DFT results

1. C6H14N4 (C2/c, #15): hybrid DFT (HSE06) calculated band gap 4.2 eV